Computed values

At the mBEEF level, H2TeAsF5 (#4) (remark: doubtful) shows a hole conductivity effective mass (directional harmonic mean) of 2.609 mₑ.
According to LDA, PbIn2SnO6 (#148) (under 1.5 GPa pressure) (remark: doubtful) has a hole conductivity effective mass (directional harmonic mean) of 1.621 mₑ.
According to r2SCAN+D3(BJ), fcc Ar (#225) (under 1.5 GPa pressure) (remark: doubtful) has a hole conductivity effective mass (directional harmonic mean) of 1.939 mₑ.
At the r2SCAN level, Cs2NaP (#194) shows a hole conductivity effective mass (directional harmonic mean) of 2.608 mₑ, an isotropic shear modulus μ (Hill approximation) of 6.64 GPa, an E_Hill of 16.34 GPa, a single-crystal elastic constant C11 of 28.89 GPa and a single-crystal elastic constant C12 of 9.61 GPa.
According to HLE16, half-Heusler TiNiGe (F-43m) has a hole conductivity effective mass (directional harmonic mean) of 1.076 mₑ.
At the vdW-DF3-opt2 level, C12H16NiO2S8 (#2) (under 2 GPa pressure) (remark: doubtful) shows a hole conductivity effective mass (directional harmonic mean) of 1.494 mₑ.
At the r2SCAN level, Hg2NI (P63/mmc) shows a hole conductivity effective mass (directional harmonic mean) of 0.603 mₑ.
At the HSE06 level, CaOF (#12) (under biaxial strain of +3.6% in the (001) plane) (remark: doubtful: two programs disagree under PBEsol) shows a hole conductivity effective mass (directional harmonic mean) of 6.483 mₑ and a ΔE vs. the undeformed cell of 13.95 meV per atom.
At the HSE06 level, Na2NiPbO4 (#10) (remark: doubtful) shows a hole conductivity effective mass (directional harmonic mean) of 1.608 mₑ.
According to PBEsol, PbSnCdSe3 (P21/m) has a hole conductivity effective mass (directional harmonic mean) of 0.414 mₑ.
At the r2SCAN level, CdSiN2 (I-42d) shows a hole conductivity effective mass (directional harmonic mean) of 1.032 mₑ.
At the rev-vdW-DF2 level, BNH5Br (#36) (remark: doubtful) shows a hole conductivity effective mass (directional harmonic mean) of 1.457 mₑ.
According to MS2, ordered Cd0.2Zn0.8Se (#119) (lattice fixed to that of PbZn4Se5) has a hole conductivity effective mass (directional harmonic mean) of 0.241 mₑ.
According to PBEsol, ordered Ba0.5Sr0.25Ca0.25Te (#10) has a hole conductivity effective mass (directional harmonic mean) of 0.343 mₑ, an isotropic shear modulus μ (Hill approximation) of 19.85 GPa, an E_Hill of 50.02 GPa, a Hill-averaged Poisson ratio of 0.260 and an aggregate compressional wave velocity V_P of 3.488 km s⁻¹.
According to r2SCAN+D3(BJ), C10H8N2 (P21/c) (+3% uniaxial strain along [001]) (remark: doubtful) has a hole conductivity effective mass (directional harmonic mean) of 3.537 mₑ.
At the r2SCAN-L level, CaB2O4 (#66) (remark: doubtful) shows a hole conductivity effective mass (directional harmonic mean) of 1.438 mₑ.
At the GFN1-xTB (tight binding) level, GeSi5 (#13) ((001)-plane biaxial strain: +3%, cell clamped out of plane) shows a hole conductivity effective mass (directional harmonic mean) of 0.310 mₑ, a ΔE vs. the undeformed cell of 20.30 meV per atom and an avg. in-plane stress (+ = tension) of 4.357 GPa.
According to SCAN, K3SbO4 (#218) (under biaxial strain of -1.5% in the (001) plane) (remark: doubtful) has a hole conductivity effective mass (directional harmonic mean) of 5.814 mₑ.
According to r2SCAN, KO (#64) (-0.75% [100] uniaxial strain) (remark: doubtful) has a hole conductivity effective mass (directional harmonic mean) of 4.020 mₑ.
At the LDA level, In2PbCl2Br2 (#12) (under biaxial strain of +2.4% in the (001) plane) shows a hole conductivity effective mass (directional harmonic mean) of 0.723 mₑ.
According to PBEsol+D3(BJ), ordered Ga0.5Al0.5Se (#187) (under biaxial strain of -1% in the (0001) plane) has a hole conductivity effective mass (directional harmonic mean) of 0.295 mₑ, a ΔE vs. the undeformed cell of 1.932 meV per atom and an avg. in-plane stress (+ = tension) of -1.245 GPa.
At the rVV10 level, Al2Se5 (#12) (under 3 GPa pressure) shows a hole conductivity effective mass (directional harmonic mean) of 0.849 mₑ.
At the AM05 level, Ca4H6BrCl (#12) (+1.5% [010] uniaxial strain) shows a hole conductivity effective mass (directional harmonic mean) of 0.210 mₑ.
At the MS-B86bl level, Ca5Bi2O2 (#123) shows a hole conductivity effective mass (directional harmonic mean) of 0.205 mₑ.
According to PBEsol, Zn3Se2Te (#119) (+1% [100] uniaxial strain) has a hole conductivity effective mass (directional harmonic mean) of 0.200 mₑ, a median optical transition energy of 4.847 eV, a ΔE vs. the undeformed cell of 0.492 meV per atom and a uniaxial tensile stress (negative in compression) of 0.725 GPa.
According to r2SCAN+D3(BJ), C2H6Zn (#14) (remark: doubtful) has a hole conductivity effective mass (directional harmonic mean) of 2.454 mₑ.
According to r2SCAN, M-type LuTaO4 (#15) has a hole conductivity effective mass (directional harmonic mean) of 1.821 mₑ.
According to rVV10, C8H18N2Se4 (C2/m) (remark: doubtful) has a hole conductivity effective mass (directional harmonic mean) of 2.383 mₑ.
According to r2SCAN, BaNaBiTe3 (#11) has a hole conductivity effective mass (directional harmonic mean) of 0.422 mₑ.
According to PBEsol, Cu6SnMoS8 (#216) ([110], [001] shear strain component = +1.8%) has a hole conductivity effective mass (directional harmonic mean) of 0.371 mₑ, a ΔE vs. the undeformed cell of 0.605 meV per atom and a shear stress component of 0.560 GPa.
At the PBEsol level, Al4GaNP4 (Imm2) (+2% uniaxial strain along [001]) shows a hole conductivity effective mass (directional harmonic mean) of 0.423 mₑ, a ΔE vs. the undeformed cell of 1.877 meV per atom and a uniaxial tensile stress (negative in compression) of 1.745 GPa.
At the r2SCAN level, ordered CsLaTe0.5Se1.5 (#156) ((11-20)-plane biaxial strain: +3%, cell clamped out of plane) shows a hole conductivity effective mass (directional harmonic mean) of 0.782 mₑ, a ΔE vs. the undeformed cell of 14.29 meV per atom and an avg. in-plane stress (+ = tension) of 1.919 GPa.